formula  system  functional  remark  molybdenum 3d5/2 electron binding energy below the Fermi level after calibration against a single experimental peak [eV]  Mo 3d5/2 BE shift from the substrate signal [eV]  initial-state contribution to the Mo 3d5/2 core-level shift relative to the substrate peak [eV]  final-state contribution to the Mo 3d5/2 core-level shift relative to the substrate peak [eV]
0.5 ML O(3-fold hollow)/Mo(110)-(2×1)  surface Mo atom (bonded to 2 O and 10 Mo, and to Cl of the adsorbate; 1.1 Å below the adsorbate-free surface's top heavy atom; one of 2 alike) beside the adsorbed product of the step TiCl4 → TiCl3* + Cl*, areal coverage of 0.89 per square nanometer  r²SCAN ΔSCF on r²SCAN+rVV10 geometries  its lab check passed, but had no case like this; the product may have lower forms  228.33  0.44  0.53  -0.09